Compound	Space group	Case	Method	Remark	Highest zone-center phonon frequency [cm⁻¹]
tetragonal PtNi2Al3	P4/mmm	-	HSE06	without LO-TO splitting	342
ZrAl3-type Pd3In	I4/mmm	under biaxial strain of +2% in the (100) plane	HSE06	without LO-TO splitting	192
tetragonal SiGe9	I-4m2	-1.6% strain applied along the [110] axis	GFN1-xTB (tight binding)	without LO-TO splitting	315
PbCdSn2Se4	Pmmm	+3.38% shear strain between [100] and [010]	LDA	without LO-TO splitting	148
orthorhombic AlGaO2Cl2	Pmm2	-	SevenNet-l3i5+D3(BJ) (machine-learned potential)	without LO-TO splitting	754
CaZn3In	I4mm	on the lattice of BaZn3In	SevenNet-l3i5 (machine-learned potential)	without LO-TO splitting	127
PtAu2	P-3m1	-	vdW-DF3-opt1	without LO-TO splitting	149
orthorhombic PtAgCu2	Cmmm	-	PET-OMat-S (machine-learned potential)	without LO-TO splitting	226
orthorhombic Mo2TiSi3	Amm2	+1.5% [010] uniaxial strain, lateral dimensions fixed	r2SCAN	without LO-TO splitting	394
orthorhombic Sc5InN6	Pmmm	-	PET-OMAD-S (machine-learned potential)	without LO-TO splitting	636
orthorhombic Sn2Ge3	Imma	-	PBEsol	without LO-TO splitting	242
orthorhombic CsLi2Sb	Amm2	-	PBEsol	without LO-TO splitting	410